We ran r2SCAN+rVV10 on a free-standing (101) film of 6 cation layers cut from polar orthorhombic (Pca21) ZrO2 (polar axis c, with 1 × (F⁻ added on the positive face and O replaced by F on the negative face) per 37 Å² cell) (remark: not checked against measurements) and found that its mid-film polar off-centering as a proportion of bulk, measured along the bulk off-centering direction is 110 %, its absolute in-plane polar displacement of the cations with respect to the anions at mid-film is 0.213 angstrom and its polar displacement of cations relative to anions at the film center, toward the positive surface is 0.235 angstrom.